Simulation summary

Crystal & Space group & Case & Method & Remark & Result \\
\hline
gas-phase proton-transfer reaction HfH2I2 + H2 → HfH3I + HI & - & - & ωB97X-D3(BJ) & - & Hf-H distance (new bond in the first product) 1.84 Å; Hf-H Mayer bond order (new bond in the first product) 0.97; Hirshfeld charge on the Hf in the first product 0.66 e; H-I distance (new bond in the second product) 1.61 Å; H-I Mayer bond order (new bond in the second product) 0.99 \\
carbon (C) & #227 & Zn at a substitutional site, net spin 3 μB at charge +1 and 2 μB at charge 0 & DD-r2SCAN & the spin is unsure & mass-weighted displacement ΔQ between the charge states (+1/0) 0.60 amu^½ Å; largest displacement of an atom between the charge states (+1/0) 0.05 Å \\
amorphous Ga2O3 & - & Ga atom (bonded to 5 O; 3.62 Å from the defect) at interstitial H (charge -1; as H on metal; nearest metals Ga at 1.7 Å, Ga at 1.8 Å, Ga at 2.6 Å, Ga at 2.9 Å and Ga at 3.2 Å) & r²SCAN & not checked against measurements; a learned potential made the glass; usually not the lowest form at this charge; without the cell's charged background, about 0.2 eV higher per unit of positive charge; with the core hole its sign may differ & initial-state Ga 1s binding-energy shift (relative to its element's mean in the defect-free film) -0.61 eV; initial-state Ga 1s binding-energy shift (relative to the same atom without the defect) -0.13 eV \\
α-quartz GeO2 & P3121 & Al on Ge's site next to P on Ge's site, charge +1, spin 1/2, about C1 symmetry, nucleus: Ge with 4 O at 1.72 to 1.83 Å, 1.83 Å from the atom with the most spin & HSE06 & HSE06, which gave the structure, may spread the hole too far; the isotropic part lacks core polarization & isotropic ⁷³Ge hyperfine coupling a 13.2 MHz; axial ⁷³Ge hyperfine coupling b (A∥ = a + 2b) 0.37 MHz \\
Hf2Si2O5N2 in the amorphous state & - & reaction Si-N + HCl → Si-Cl + H-N of one molecule with one Si-N bond, lowest found in a search over such bonds & r2SCAN+rVV10 & barely checked against measurements; a learned potential made the glass; probably about 0.2 eV too low, to judge by coupled cluster on molecules; the search is unsure in glasses with a metal; the molecule may have easier ways to react; the attacked bond doesn't fully break & transition-state energy (relative to the free gas and the empty glass) 0.76 eV \\
amorphous In-Ga-Zn oxide (In:Ga:Zn = 4:1:1) & - & Zn atom (bonded to 5 O at 2.03 to 2.15 Å), defect-free, quenched sample 7 & r²SCAN & such values missed their lab check; a learned potential made the glass & quadrupole coupling C_Q of ⁶⁷Zn -18.3 MHz; field-gradient asymmetry η 0.43 \\
HCOOH(ads) → CHOH(ads) + O(ads) on Mo(110) at a N(CH3)2 precoverage of 4.5 nm⁻² & - & 1.12 nm² cell & harmonic transition-state theory on r2SCAN+rVV10//rev-vdW-DF2 & the same calculation in rev-vdW-DF2 missed its lab check on clean surfaces' barriers; the layer rearranges into a higher form than its reference, and a lower one may exist & log10 of the forward rate constant in s⁻¹ (200 °C) 9.6; log10 of the forward rate constant in s⁻¹ (300 °C) 10.2; log10 of the forward rate constant in s⁻¹ (400 °C) 10.6; log10 of the backward rate constant in s⁻¹ (300 °C, per site at unit coverages) -4.4 \\
amorphous In2O3 & - & O atom (bonded to 3 In; 3.84 Å from the defect) at an O vacancy (charge 0; the missing O was bonded to 4 In; nearest metals In at 1.7 Å, In at 2.0 Å, In at 2.3 Å, In at 2.7 Å and In at 3.4 Å) & r²SCAN & such values missed their lab check; a learned potential made the glass & quadrupole coupling C_Q of ¹⁷O 5.30 MHz; field-gradient asymmetry η 0.29 \\
hexagonal La2O3 & P-3m1 & Co on La's site, charge +2, spin 3, about Cs symmetry, nucleus: Co with 4 O at 1.79 to 1.84 Å, part of the defect and with the most spin & HSE06 & not checked against measurements; a lower, rearranged state exists & quadrupole coupling eQVzz/h of ⁵⁹Co 67.5 MHz; field-gradient asymmetry η 0.10 \\
ferroelectric o-phase (Pca21) Hf0.5Zr0.5O2 (001) layer between two grounded Ti-terminated TiN (111) contacts & - & 8 cation planes thick, ordered alloy, rock-salt TiN strained to fit the film, abrupt single-domain model, polarization counted from cubic fluorite, polarized from bottom to top, with one O vacancy between cation planes 2 and 3 from the bottom, on a site that is fourfold in the bulk, one per 79 Å², neutral cell & spin-polarized r2SCAN+rVV10 on geometries relaxed without spin & not checked against measurements; the film became distorted at an interface & vacancy formation energy (relative to O2 at 0 K, uncorrected) 6.55 eV \\
wurtzite AlN & P63mc & B on Al's site next to Be on Al's site, charge 0, spin 1/2, about C1 symmetry, nucleus: Al with 4 N at 1.87 to 1.95 Å, 1.95 Å from the atom with the most spin & PBEsol on HSE06 geometries & the isotropic part lacks core polarization & isotropic ²⁷Al hyperfine coupling a -22.2 MHz; axial ²⁷Al hyperfine coupling b (A∥ = a + 2b) 0.67 MHz \\
Ar impurity at the fcc-Cu Σ13(320)[001] STGB & - & one solute atom per 0.69 nm² & r²SCAN & not checked against measurements & free-surface segregation energy from a substitutional site in bulk Cu (negative if bound) (solute left where the cleavage finds it) -5.77 eV \\
a bilayer of GaSe-type In2SSe (S-In-In-Se from the bottom) on InSe in AbbA BaaB stacking & - & sites lettered from the bottom, anions in capitals, strained to a common lattice & rev-vdW-DF2 & not checked against measurements & valence band maximum relative to the vacuum above -5.851 eV; conduction band minimum relative to the vacuum above -4.828 eV \\
surface-hydroxylated m-HfO2(-111) (2.3 OH_t and 2.3 OH_br per nm²) & - & surface O atom (bonded to Hf, and to W of the adsorbate; 0.2 Å above the adsorbate-free surface's top heavy atom) beside reacted WCl6 (split into Cl5W (on Hf and O) and Cl (on Hf)), coverage 0.76 per nm² & r2SCAN on r2SCAN+rVV10 geometries & other products may be lower & Bader charge of O (ground state) -0.98 e \\
wurtzite GaN & P63mc & Si on Ga's site next to a vacancy of Ga, net spin 1 μB at charge +1 and 2 μB at charge 0 & HISS & the spin is unsure; may be a broken-symmetry spin state; the carrier's state changes on the way, so the curve is extrapolated; such barriers missed their lab check, and real ones can be far lower & Marcus capture barrier (electron capture at charge +1) 1.26 eV \\
tantalum nitride (TaN) & #187 & bound S–vacancy pair, with the vacancy on the N site,, S next to 6 Ta and 8 N, including the vacancy's formation, S taken from H2S with release of H2, removed N referred to the pure element & RPBE on rescaled r2SCAN geometries & not checked against measurements & solution energy (without zero-point energy) 2.76 eV; solution energy (with zero-point energy from r2SCAN) 2.72 eV \\
ordered In0.75Al0.25As & #215 & Pd-on-Al substitution, an ordered alloy, in the growth that favours it most, with chemical potentials relative to the elements of -0.78 eV for Pd and -1.06 eV for Al & r2SCAN+rVV10 with HSE06 band edges & not checked against measurements & formation energy with Fermi level in mid gap 2.28 eV \\
As2Se3 in the amorphous state & - & reaction As-Se + H2 → As-H + H-Se of one molecule with one As-Se bond, at one 2.46 Å bond picked as typical, with the attacked As bonded to 3 Se, and the leaving Se to 1 Se and 1 As at an angle of 108° to the bond & r2SCAN+rVV10 & this method missed its lab check on reaction energies; a learned potential made the glass & free energy of reaction (each gas at 1 bar, 25 °C) 0.76 eV; free energy of reaction (each gas at 1 bar, 400 °C) 1.21 eV; free energy of reaction (each gas at 1 bar, 900 °C) 1.79 eV \\
bilayer of GaSe-type GaInS2 (S-Ga-In-S from the bottom) on SnS2 in AbC AccA stacking & - & sites lettered from the bottom, anions in capitals, strained to a common lattice & HSE06 on r2SCAN+rVV10 geometries & not checked against measurements & calculated band gap 1.71 eV \\
step Rh(CH2CHCH2)* + H* ⟶ CH3CHCH2* + Rh* on the Rh(100) slab & - & - & harmonic transition-state theory on rev-vdW-DF2 & this method missed its lab check on barriers; the saddle is only one stage's, and another may be higher; DFT didn't follow the whole path & log10 of the forward rate constant in s⁻¹ (200 °C, per site at unit coverages) 5.4; log10 of the forward rate constant in s⁻¹ (300 °C, per site at unit coverages) 6.7; log10 of the forward rate constant in s⁻¹ (400 °C, per site at unit coverages) 7.7; log10 of the backward rate constant in s⁻¹ (300 °C, per site at unit coverages) 10.3 \\
(CH3)2NNH2* → N(CH3)2* + NH2* over Ru(0001) precovered with 1,3-cyclohexadiene at 1.9 nm⁻² & - & 1.59 nm² cell, chd: 1,3-cyclohexadiene & harmonic transition-state theory on r2SCAN+rVV10//rev-vdW-DF2 & the same calculation in rev-vdW-DF2 missed its lab check on clean surfaces' barriers; may be too fast, as any rise to the separated fragments isn't counted & log10 of the forward rate constant in s⁻¹ (200 °C) 9.5; log10 of the forward rate constant in s⁻¹ (300 °C) 10.2; log10 of the forward rate constant in s⁻¹ (400 °C) 10.6 \\
isolated Ni adatom on Ag(111) under 3% biaxial compressive strain & - & - & transition-state theory on RPBE with r2SCAN+rVV10's prefactor & not checked against measurements; only a scale, as the barrier is under 3 kT & rate per path of hopping in the easiest direction (25 °C) 5.2e+11 s⁻¹; rate per path of hopping in the easiest direction (100 °C) 6.8e+11 s⁻¹; rate per path of hopping in the easiest direction (250 °C) 9.3e+11 s⁻¹; rate per path of hopping in the easiest direction (400 °C) 1.1e+12 s⁻¹ \\
Ga-site-doped GaN (P63mc, [B]/([B]+[Ga]) = 6.25%, N_B = 2.7×10²¹ cm⁻³) & - & periodic array of neutral dopants, at the undoped r2SCAN lattice, no spin-orbit coupling & LAK on r2SCAN geometries & the same calculation in HSE06 missed its lab check & calculated change in the band gap on doping (between the host-like band edges) -0.176 eV \\
3C polytype of SiC (F-43m) with zinc substituting for 6.25% of the silicon at a dopant density of 3.0×10²¹ cm⁻³ & - & periodic array of neutral dopants, at the undoped r2SCAN lattice & r²SCAN & not checked against measurements & mean linear lattice strain if the cell were freed 0.467 %; linear lattice strain per dopant density 1.55 Å³; calculated change in the band gap from the dopants' lattice strain alone 0.009 eV \\
missing O atom near the interface of amorphous ZrO2 with amorphous SiO2 & - & 5.7 Å into the amorphous ZrO2 from interface 2, at a site bonded to 3 Zr & HSE06 & one site in one model & net spin moment (charge state -1) 1 μB; shortest distance across the vacancy, Zr-Zr (charge state -1) 3.11 Å; largest Hirshfeld spin of one atom, on Zr (charge state -1) 0.37 μB \\
α-cristobalite SiO2(101) with 4.9 F per nm² & - & N atom (bonded to 2 C and Sn, and to Si of the surface) of intact adsorbed Sn(NMe2)4, coverage 0.61 per nm² & HSE06 ΔSCF on r2SCAN+rVV10 geometries & not checked against measurements & core-level N 1s binding-energy shift (relative to N bonded to 2 C and Sn in gaseous Sn(NMe2)4) 2.07 eV \\
cubic Sc2O3 & Ia-3 & vanadium (V, which isn't a vacancy) on Sc's site, on the 24d site with 6 O neighbours at a mean 2.12 Å & HSE06 & - & distance from the V atom to its nearest neighbour, O (charge +2) 1.82 Å; displacement of the V atom from the lattice site (charge +2) 0.02 Å; distance from the V atom to its nearest neighbour, O (charge +1) 1.89 Å; displacement of the V atom from the lattice site (charge +1) 0.02 Å; distance from the V atom to its nearest neighbour, O (charge 0) 2.01 Å; displacement of the V atom from the lattice site (charge 0) 0.02 Å \\
ZB AlN containing 12.5% lithium and 25% hafnium (cation basis) & - & stress-free, one quasi-random Al30Hf12Li6N48 cell & HSE06 on r2SCAN+rVV10 geometries & not checked against measurements & highest filled level relative to the wurtzite phase's (aligned at the anions) 0.43 eV; lowest empty level relative to the wurtzite phase's (aligned at the anions) -0.65 eV \\
hydroxyl-terminated α-Al2O3(0001) at a bridging OH coverage of 15.3 nm⁻² & - & C atom (in a molecule with no bond to the surface; bonded to 2 O and C) of intact adsorbed tBuCOOH, coverage 0.73 per nm² & r2SCAN ΔSCF on r2SCAN+rVV10 geometries & not checked against measurements; less sure, as electrons probably drifted into a level that the hole pulls down & core-level C 1s binding-energy shift (relative to C bonded to 2 O and C in gaseous tBuCOOH) -1.47 eV; final-state (screening) part of the C 1s shift (relative to C bonded to 2 O and C in gaseous tBuCOOH) -1.10 eV \\
the reaction SiH3CH3* → SiH2CH3* + H* on Si-terminated tetragonal WSi2(112) precovered with 8.0 Cl per nm² & - & 1.24 nm² cell & harmonic transition-state theory on r2SCAN+rVV10//rev-vdW-DF2 & the same calculation in rev-vdW-DF2 missed its lab check on clean surfaces' barriers; the layer has a lower arrangement that the search missed; the surface itself rearranges; counts from the reactant's rearranged layer; the top may be too high, as its layer is in a higher form than the reactant's; may include a further rebuilding of the surface & log10 of the reaction probability per collision from the gas (300 °C, if the layer doesn't block it) -17.1 \\
Sr,W-codoped polar orthorhombic ZrO2 (Pca2₁) with 6.25% Sr and 6.25% W on the cation sites & - & stress-free, one quasi-random Zr28Sr2W2O64 cell & r²SCAN & not checked against measurements & mean optical permittivity 5.06 \\
alpha-AlF3 (01-12), 6-fold coordinated site & - & ligand transfer F* + SOCl2 → Cl* + SOFCl, which hands Cl to a top Al atom (originally bonded to 6 F), 1.92 nm² cell & r2SCAN+rVV10 & the saddle may be that of another motion & zero-point correction to the activation barrier (from the adsorbed state) -0.02 eV; zero-point correction to the transition-state energy (relative to the separated reactants) 0.03 eV \\